First-principles data

rev-vdW-DF2 predicts that splitting of chemisorbed SiHI₃ into adsorbed SiI₃ and a hydrogen adatom on Si-terminated Mo₃Si(110) (remark: this method missed its lab check; it probably has a faster way to split; only an estimate, as no saddle converged) has an Ea from the adsorbed reactant of 0.84 eV and an ETS relative to the gas-phase reactant of -1.46 eV. optB88-vdW//rev-vdW-DF2 predicts that the surface reaction CpH(ads) → Cp(ads) + H(ads) on NiSi(111) with Ni/Si termination (remark: the same calculation in rev-vdW-DF2 missed its lab check) has an Ea from the adsorbed reactant of 0.87 eV and an ETS relative to the gas-phase reactant of -1.03 eV. r²SCAN gives an extra Cu atom in amorphous GeO2 (charge +1, mean over cells' lowest sites) (remark: a learned potential made the glass) a net atomic charge of Cu from Bader analysis of 0.74 e and a total magnetic moment of 0 μ_B. r2SCAN+rVV10 predicts that the reaction O-H* + HfCp(NMe2)3 → O-Hf(C5H5)(NMe2)2* + HNMe2 (HfCp(NMe2)3 = (cyclopentadienyl)tris(dimethylamido)hafnium) at a full inhibitor layer of acetic acid (bound by AcOH + OH* → C2H3O2* + H2O; 3.4 per nm²), less one molecule per cell, on amorphous SiO₂ with 4.1 OH/nm² (1.45 nm² of surface per supercell) (remark: not checked against measurements; from a constrained structure, not a true saddle; one patch of a glass that a learned potential made; the slab has a lower form) has an energy of the transition state with respect to the separated reactants of -0.47 eV, a surface reaction barrier starting from the adsorbed state of 0.45 eV and a ΔE‡ shift of the TS level by the inhibitor (inhibited − uninhibited, best site on each) of 1.12 eV. rev-vdW-DF2 gives CHCHCHCHC adsorbed on Si-terminated C54-TiSi2(111) (remark: the surface itself rearranges) a q_Bader(ads) of -2.32 e, an adsorption-induced work function shift Δφ for a surface area of 1.36 nm² per adsorbate of -0.24 eV and a highest unscaled harmonic adsorbate frequency ω_max of 3078 1/cm. PBEsol ΔSCF on HSE06 geometries gives an O atom (bonded to 2 Si at 1.59 to 1.60 Å with an angle of 164°; 6.0 Å into the amorphous SiO2 from the interface) in a stack of SiO2 on Si(111) (remark: atoms' shifts narrowly missed their lab check; one small model of the interface) an O 1s BE shift (reference: mean peak position inside the amorphous SiO₂ film) of 0.03 eV, an initial-state contribution to the O 1s core-level shift relative to the mean line inside the amorphous SiO₂ of 0.02 eV and an O 1s binding-energy shift due to final-state effects (reference: average line inside the amorphous SiO₂ film) of 0.01 eV. harmonic transition-state theory on RPBE//rev-vdW-DF2 gives the reaction NbI* → Nb* + I* on Si-terminated NbSi2(10-12) a log10 kf(200 °C) in s⁻¹ of 2.1, a log10 kf(300 °C) in s⁻¹ of 3.9 and a log10 kf(400 °C) in s⁻¹ of 5.2. transition-state theory on optB88-vdW//r2SCAN+rVV10 (no better than guessing on published processes) gives the initial uptake of MoCl5 with no inhibitor on bare Ta(110) as against amorphous SiO₂ with 4.1 × 10¹⁴ OH/cm² (precursor partial pressure 10 Pa) (remark: r2SCAN+rVV10 missed its lab check on sticking probabilities; first steps on ideal surfaces, not a film's selectivity; one patch of a glass that a learned potential made; the slab has a lower form; this approach missed its lab check on selectivity; uptake on SiO2 may be too low; uptake on Ta(110) may be too high) a lg of the substrate-to-substrate uptake rate ratio, Ta(110) divided by SiO₂, T = 250 °C of 0.0, a lg of the substrate-to-substrate uptake rate ratio, Ta(110) divided by SiO₂, T = 400 °C of 0.4 and a lg of the substrate-to-substrate uptake rate ratio, Ta(110) divided by SiO₂, T = 550 °C of 1.0.